Calculated properties

Formula & Symmetry & Case & Theory & Remark & Result \\
\hline
α-quartz silica & No. 154 & nearest-neighbor N_O–B_Si pair, lowest-energy structure taken separately for each charge & DFT-r2SCAN & the spin is unsure; the supercell may bias an open shell's anisotropy; not checked against measurements & algebraically smallest eigenvalue of Pij, the elastic dipole tensor, in the 0 charge state (positive if the crystal expands) -2.8 eV; median of the three elastic dipole tensor eigenvalues for the defect with charge 0 (positive when the crystal tends to expand) -2.6 eV; elastic dipole tensor, max. principal value (q = 0, > 0 for expansion) 0.0 eV \\
a-In–Ga–Zn–O with cation ratio In:Ga:Zn = 2:1:3 & - & O atom (bonded to 2 In, 1 Ga and 1 Zn; 2.78 Å from the defect) at an O vacancy (charge +2; the missing O was bonded to 2 In and 1 Zn; nearest metals In at 2.3 Å, In at 2.5 Å, Zn at 2.8 Å, Ga at 2.9 Å and Ga at 3.0 Å) & LAK on r2SCAN geometries & such values missed their lab check; a learned potential made the glass & ¹⁷O NMR quadrupolar coupling parameter C_Q 4.26 MHz \\
the aqueous cleavage of the Si-O bond of Si(OSiH3)2(OH)-OH (a cluster model of SiO2) by HF with HCl & - & 3 further explicit waters, etchant at 1 mol/L, its parts already together, an alternative to the lowest path found, associative path & r2SCAN-D4/SMD//B3LYP-D4 & this method missed its lab check & maximum Gibbs energy rise from the reactants or any minimum to a later transition state at 25 °C 58.0 kJ mol⁻¹ \\
amorphous indium-gallium oxide (1:2 In:Ga) & - & O atom (bonded to 3 Ga; 3.94 Å from the defect) at an O vacancy (charge 0; the missing O was bonded to 1 In and 2 Ga; nearest metals Ga at 1.7 Å, In at 1.8 Å, Ga at 2.4 Å, Ga at 3.4 Å and Ga at 3.4 Å) & DFT-r2SCAN & such values missed their lab check; a learned potential made the glass; it may ionize in a larger cell & ¹⁷O NMR quadrupolar coupling parameter C_Q 6.24 MHz; quadrupolar asymmetry 0.64 \\
monoclinic ZrO2 & P21/c & Al on Zr's site next to Sc on Zr's site, charge -1, spin 1/2, about C1 symmetry, nucleus: Zr with 7 O at 2.06 to 2.31 Å, 4.01 Å from the atom with the most spin & DD-PBE0 on HSE06 geometries & this charge is never the stable one; the isotropic part lacks core polarization & Zr-91 spin-dipolar hyperfine constant A_dip (A∥ = A_iso + 2A_dip) -0.18 MHz \\
reaction Ru(dmpd)2* → Ru(dmpd)* + dmpd* on Ru(0001) precovered with 5.0 H per nm² & - & 1.59 nm² cell, dmpd: 2,4-dimethylpentadienyl & RPBE//rev-vdW-DF2 & the barrier may be far too high, as the path may not begin at the reactant's lowest pose; the search may have missed a lower arrangement of the layer; DFT didn't follow the whole path; the saddle is mainly another motion than the bond's breaking; the reactant is unbound in this method, so this means little & intrinsic activation energy of the surface step, from the adsorbed reactant 1.11 eV \\
single-layer AgInP2Se6 with the CuInP2S6 structure & - & polar-start relaxation, P pointing down & DFT (LDA) & not checked against measurements & a-axis lattice constant 6.376 angstrom; thickness between the outermost atomic planes 3.48 angstrom; P_2D (out of plane, positive upward) -0.040 pC/m; V(top vacuum) − V(bottom vacuum) -0.004 V \\
the reaction N2H4* + Cl* → NH2NH* + HCl* on Ir(111) precovered with 7.8 Cl per nm² & - & 1.03 nm² cell & RPBE//rev-vdW-DF2 & the barrier may be too high, as the path starts above the reactants' lowest state; the layer rearranges into a higher form than its reference, and a lower one may exist; the search may have missed a lower arrangement of the layer; it binds differently on the clean surface & transition-state energy relative to that on the clean surface, both referenced to the gas phase 0.76 eV \\
WOF4 + In(CH3)3 → WO(CH3)F3 + In(CH3)2F (gas-phase ligand exchange) & - & - & PW6B95-D3(BJ)//ωB97X-D3(BJ) & not checked against measurements & 298 K enthalpy of the transition structure for elementary step 1 of 2 on the singlet PES relative to infinitely separated reactants -31.0 kJ mol⁻¹ \\
ZB gallium arsenide & - & nearest-neighbor V_As–Be_Ga pair, net moment 1 μB in the +1 state and 0 μB in the 0 state, metastable atomic configuration in the +1 and 0 states & DFT-r2SCAN & one charge is never the lowest (negative U); one vibration describes it poorly; one charge would lose its carrier to a band; from an extrapolated curve; such values missed their lab check & dimensionless Huang–Rhys coupling constant S for the defect relaxing in charge state +1 from its charge 0 geometry 68 \\
monoclinic gallium oxide & - & nearest-neighbor H_i–Ca_Ga pair, q = 0, 6-fold coordinated Ga site, host Ga–O bond lengths 1.94–2.07 Å & DFT-r2SCAN & such values missed their lab check & average initial-state O 1s core-level shift (CLS, binding-energy scale) from pristine bulk for 2 atoms in the shell 3.1 Å from the defect center, higher in value of the shell's 2 environments 0.44 eV; O 1s binding energy shift relative to defect-free bulk in the initial-state approximation (single atom 3.4 Å from the defect centre) 0.20 eV; O 1s binding energy shift relative to defect-free bulk in the initial-state approximation (single atom 3.5 Å from the defect centre) 0.04 eV; O 1s binding energy shift relative to defect-free bulk in the initial-state approximation (single atom 3.8 Å from the defect centre) -0.52 eV \\
α-alumina & - & nearest-neighbor Zn_Al–Mg_Al pair, charge 0, spin 1, about C1 symmetry, nucleus: Mg with 6 O at 1.93 to 2.07 Å, part of the defect, 1.99 Å from the atom with the most spin & DD-PBE0 on HSE06 geometries & - & e²qQ/h for ²⁵Mg -4.82 MHz; spin density integrated over the atom's Voronoi cell -0.004 electrons \\
interstitial H near the interface of amorphous Al2O3 on SnO(001) & - & depth 0.2 Å in SnO from interface 1, O-bonded (1) at charge +1, Sn-bonded (1) at charge -1 & HSE06+D3(BJ) & one site in one model; one charge is only metastable; this method missed its lab check & Fermi level above the amorphous Al2O3 VBM at which charge states +1 and -1 have equal formation energy 3.65 eV; depth of the (+1/-1) defect level below the conduction band edge of amorphous Al2O3 1.79 eV; thermodynamic charge-state transition energy (0/-1) from the valence band top of SnO -0.43 eV; (0/-1) charge transition level below the CBM of SnO 0.68 eV; Fermi level above the amorphous Al2O3 VBM at which charge states 0 and -1 have equal formation energy 2.56 eV; depth of the (0/-1) defect level below the conduction band edge of amorphous Al2O3 2.88 eV \\
wurtzite gallium nitride & - & technetium-on-gallium substitution, charge +2, spin 1, about C3v symmetry, nucleus: Ga with 4 N at 1.92 to 2.02 Å, 3.24 Å from the atom with the most spin, mean of 6 alike & DFT-HSE06 & the isotropic part lacks core polarization & A_iso(⁶⁹Ga) 27.2 MHz; anisotropic part (A∥ − a_iso)/2 of the ⁶⁹Ga hyperfine interaction 3.09 MHz \\
HfO2 & Pca21 & F on O's site next to interstitial H, charge -1, spin 1/2, on the O site with 3 Hf at a mean 2.10 Å, about C1 symmetry, nucleus: O with 4 Hf at 2.10 to 2.24 Å, 3.93 Å from the atom with the most spin & DFT-HSE06 & this charge is never the stable one; the electron may be partly the host's own & ¹⁷O A-tensor eigenvalue of smallest magnitude -8.68 MHz; ¹⁷O HFC principal value Aii (second largest in magnitude) -8.78 MHz; oxygen-17 hyperfine interaction tensor eigenvalue farthest from zero -19.7 MHz; core-polarisation term of the isotropic ¹⁷O HFCC 2.10 MHz \\
bare Co(0001) & - & ordered monolayer of the phosphonic acid C18H39O3P (R-PO(OH)2 → RPO3H* + ½ H2, R = octadecyl), 3.81 molecules per nm², 1 per cell & rev-vdW-DF2 & this kind of calculation missed its lab check; such tilts were far too large & polar angle of the tail axis measured from the substrate normal 52 ° \\
3C-SiC(001) (2×1), H-covered apart from the site & - & reaction SiHCl(g) → SiHCl* (addition to dangling bonds; one Si atom bonds to the bare site) at a bare Si atom, H* on an Si next to the site, 1.52 nm² cell & r2SCAN+rVV10 & - & d_Si-Si (new bond, final state) 2.35 angstrom \\
extra Y atom in porous OSG (SiCOH) with CH3:Si = 2:3 & - & Fermi level in the centre of the gap & HSE06 on r2SCAN geometries & not checked against measurements; the glass is a bond-switching model; a higher charge may be more stable & energetically favored charge state 1 e \\
hydroxylated hexagonal La2O3(0001) surface with 10.0 OH/nm² & - & band of the bend of OH bonded to three La (mixed with the bend of OH bonded to Hf and La; the 2nd highest in wavenumber of 4 such; one mode per cell) at the reacting site after the step O-H* + O-HfCl3* → (O)2HfCl2* + HCl (earlier: HfCl4 binds at O-H and loses Cl as HCl), slab model with a cell area of 1.2 nm² & DFT-PBEsol & not checked against measurements; one of several forms of this termination; the product may have lower forms & IR band intensity per simulation cell (electric field along the surface normal) 2.4 km/mol \\
Si(111), with one OH on each top Si atom & - & surface O atom (bonded to H and Si, and to Zr of the adsorbate; 0.1 Å below the adsorbate-free surface's top heavy atom; one of 2 alike) beside reacted ZrCl4 (split into Cl3Zr (on O) and Cl (with no bond to the surface)), coverage 0.87 per nm² & r2SCAN ΔSCF on r2SCAN+rVV10 geometries & its lab check passed, but had no case like this; an idealized termination; other products may be lower & O 1s BE (vs. E_vac of the adsorbate-free surface, one-point calibration to experiment) 537.35 eV \\
gaseous IrCl(PF3)2 & - & name: chlorobis(trifluorophosphine)iridium & G0W0@ωB97X-D3(BJ)//ωB97X-D3(BJ) & not checked against measurements & BE of occupied level 1 (levels counted from the highest, degeneracies grouped) 9.2 eV; BE of occupied level 2 (levels counted from the highest, degeneracies grouped) 9.9 eV; BE of occupied level 3 (levels counted from the highest, degeneracies grouped) 10.4 eV; BE of occupied level 4 (levels counted from the highest, degeneracies grouped) 11.0 eV; BE of occupied level 5 (levels counted from the highest, degeneracies grouped) 11.6 eV; BE of occupied level 6 (levels counted from the highest, degeneracies grouped) 12.2 eV \\
a single Mo adatom on monolayer 1T-PtSe2 & - & - & r2SCAN+rVV10 & the adatom is metastable, as it's lower once it enters or rearranges the surface & adatom–Se bond length (shortest) at the most stable site 2.46 angstrom; vertical distance above the outermost atom of the clean surface, at the minimum-energy site 0.17 angstrom; q_Bader at the most stable adsorption site 1.15 e; magnitude of the adatom's Hirshfeld magnetic moment (spin only) at the lowest-energy site 1.67 Bohr magnetons \\
AlClI2 adsorbed on Al-terminated D023-ZrAl3(110) & - & - & detailed balance with unit sticking on rev-vdW-DF2 & this method missed its lab check on binding energies; some starts fell apart, so it may be short-lived & log10 of the desorption rate constant in s⁻¹ at 200 °C -8.7; log10 of the desorption rate constant in s⁻¹ at 300 °C -4.2; log10 of the desorption rate constant in s⁻¹ at 400 °C -1.1 \\
H in a subsurface interstice of the Mo/Si-terminated tetragonal MoSi2(110) slab & - & H areal density 1.9 nm⁻², energetically preferred site between 2.15 and 4.3 Å deep & rev-vdW-DF2 & - & lowest of the three vibrational frequencies of H (host atoms fixed) 876 cm-1; intermediate frequency among the three frozen-host vibrational modes of the hydrogen atom 1138 cm-1; frequency ν of the stiffest of the three localized H modes with the host held fixed 1323 cm-1 \\